| Crystal | Space group | Case | Functional | Remark | Surface energy [J/m²] |
|---|---|---|---|---|---|
| Ru-Co compound RuCo₆ | C2/m, no. 12 | (1 0 0) slab, t_film = 7.8 Å | DFT (PBEsol) | - | 3.16 |
| Ti-Ta-Ru compound TiTaRu₂ | P4/mmm, no. 123 | (1 1 0) slab, t_film = 4.4 Å | LDA (VWN) | doubtful: it includes the strain energy of another functional's geometry | 2.56 |